Calculated properties

DFT (r2SCAN) run on Au₂ScInS₄ in P2/m finished: density = 6.03 g/cm³, energy above competing phases = 28 meV/atom
DFT (r2SCAN) run on MgIr₃Al₂ in Cmmm finished: density = 13.21 g/cm³, energy above competing phases = -4 meV/atom, cohesive energy = 5.94 eV/atom, states at Fermi level = 0.17 per eV per atom
rev-vdW-DF2 run on Zr₂BBr₂ in P-3m1 finished: density = 5.59 g/cm³, states at Fermi level = 0.26 per eV per atom
DFT (r2SCAN) run on La2Cd17 in R-3m finished: density = 8.39 g/cm³, energy above competing phases = 7 meV/atom, cohesive energy = 1.60 eV/atom, states at Fermi level = 0.28 per eV per atom
r2SCAN+rVV10 run on Y2Ge2Te in R-3m finished: density = 6.07 g/cm³, energy above competing phases = 98 meV/atom, cohesive energy = 4.91 eV/atom, states at Fermi level = 0.37 per eV per atom
r2SCAN+rVV10 run on AcTeI in P4/nmm finished: density = 7.24 g/cm³, energy above competing phases = 106 meV/atom, cohesive energy = 4.38 eV/atom
r2SCAN+D4 run on Hg2SO3F2 in P21/m finished: density = 5.63 g/cm³
r2SCAN+rVV10 run on RbAg2PS4 in I-42m finished: density = 4.20 g/cm³, energy above competing phases = -15 meV/atom, cohesive energy = 3.47 eV/atom